{"compound": "W on Mo's site in a stack of monoclinic HfO2(010) between Mo(110) electrodes with 5.6 more O per nm²", "system": "at interface 1, in the electrode monolayer next to the oxide, with 9 Mo–defect and 2 O–defect bonds, 9.4×10¹³ cm⁻²", "method": "DFT-HSE06", "remark": "one site in one model", "Q_Bader(W) [e]": 0.47}